Simulation summary

Crystal  Theory  Remark  Result
single In atom on unsupported pristine monolayer hexagonal BN at 2% equibiaxial tensile strain  r2SCAN+rVV10  not checked against measurements  energy barrier for passing through the monolayer from the landing site 8.75 eV
one Si atom on freestanding O-doped porous graphene (one C₆ ring removed, O substituting for the 6 rim atoms)  RPBE-D3(0) on r2SCAN+rVV10 geometries  r2SCAN+rVV10 missed the one such barrier measured; bonds of the sheet break open; assumes that the spin changes freely; partly strain, at r2SCAN+rVV10's lattice constant  energy barrier for passing through the sheet from the landing site 2.87 eV; through-sheet barrier measured from the most strongly bound site 3.10 eV
one Cd atom on a free-standing 1H-MoTe2 sheet with an isolated Mo vacancy  HSE06+rVV10 on r2SCAN+rVV10 geometries  not checked against measurements; a trap on the path costs more to leave; assumes that the spin changes freely  energy barrier for passing through the monolayer from the landing site 0.37 eV
one Br atom on suspended monolayer h-BN with a tetravacancy from removing one N and its three nearest neighbours, its 6 edge atoms each passivated by one H  rev-vdW-DF2 on r2SCAN+rVV10 geometries  r2SCAN+rVV10 missed the one such barrier measured; the atom probably desorbs more easily than it passes; partly strain, at r2SCAN+rVV10's lattice constant  energy barrier for passing through the sheet from the landing site 1.69 eV; through-sheet barrier measured from the most strongly bound site 1.72 eV
one Ti atom on free-standing pristine monolayer 1H-WSe2, at 2% biaxial tension  HSE06+rVV10 on r2SCAN+rVV10 geometries  not checked against measurements; a trap on the path costs more to leave; assumes that the spin changes freely  energy barrier for passing through the monolayer from the landing site 0.62 eV
isolated Cs atom on suspended graphene with a 555-777 reconstructed double vacancy  rev-vdW-DF2 on r2SCAN+rVV10 geometries  not checked against measurements  energy barrier for passing through the monolayer from the landing site 14.00 eV
one S atom on free-standing graphene with a four-atom hole (one C and its three neighbours)  rev-vdW-DF2 on r2SCAN+rVV10 geometries  r2SCAN+rVV10 missed the one such barrier measured; bonds of the sheet break open; only between two bound sites, not for getting free; leaving the opening costs more; partly strain, at r2SCAN+rVV10's lattice constant  energy barrier for passing through the sheet from the landing site 0.10 eV